Computed values

Within rev-vdW-DF2, HfNF<sub>2</sub> on Hf/N-terminated HfN(100) is found to have a shortest adsorbate-to-substrate Hf–N bond distance of 2.09 Å, a shortest Hf(adsorbate)–Hf(surface) bond length of 3.00 Å, a shortest adsorbate-to-substrate F–Hf bond distance of 2.22 Å, a shortest adsorbate-to-substrate N–Hf bond distance of 2.01 Å, a Hf-F bond length of the adsorbed species of 2.09 Å and a Hf-N bond length of the adsorbed species of 1.87 Å.